Task: estimate the GGA-PBEsol result for Pt4Ni3PdSi4 (#121).
Answer: V/N 13.0 Å³/atom